Calculated properties

| crystal | space group | method | result |
|---|---|---|---|
| Ba3 Ho4 O9 | R32, No. 155 | r2SCAN shifted to the HSE06 gap | RI at 589 nm (polarization ⊥ c) 1.96; refractive index at 589 nm for light polarized along c 1.99 |
| B2 Dy1 Ir3 | P6/mmm, No. 191 | r²SCAN | Ir–B nearest-neighbor distance 2.21 angstrom; closest Dy–Dy contact distance 3.12 angstrom |
| CsGeAsTe3 | P21/m | r2SCAN+rVV10 | Ge–Te nearest-neighbor distance 2.69 angstrom; As–Te nearest-neighbor distance 2.74 angstrom; Cs–Ge nearest-neighbor distance 3.78 angstrom |
| Cs2 In1 Li1 Sb2 | Ibam, No. 72 | r2SCAN+rVV10 shifted to the HSE06 gap | long-wavelength index of refraction 2.86; ε_inf 8.18; optical constant n at 589 nm 3.50; Δn (long-wavelength limit) 0.275; birefringence Δn at 589 nm 0.421; direct optical absorption onset E_onset at 1 μm⁻¹ 1.66 eV |
| TbFe2B2 | I4/mmm | r²SCAN | bare Drude plasma energy 3.30 eV; smallest eigenvalue of the unscreened plasma frequency tensor 2.69 eV; first (lowest) plasmon energy 18.42 eV; localised surface plasmon Q factor (−ε_1/ε_2) for 633 nm light 0.00; solar energy absorption of an opaque layer 47 %; VLT (10 nm film) 34 % |
| C12H10MnN4O10 | C2/c | r2SCAN+rVV10 | energy above the ground-state hull 192 meV atom⁻¹; E_coh per atom 5.15 eV per atom; density 2.05 g/cm^3 |
| CsMnTe2 | C2/m | r2SCAN+rVV10 shifted to the HSE06 gap | long-wavelength index of refraction 3.19; ε_inf 10.2; optical constant n at 589 nm 2.50; Δn (long-wavelength limit) 1.193; birefringence Δn at 589 nm 0.521; direct optical absorption onset E_onset at 1 μm⁻¹ 0.95 eV |
| SrCdMn2F8 | Cmmm | r2SCAN+U | energy above the ground-state hull 65 meV atom⁻¹; density 4.22 g/cm^3 |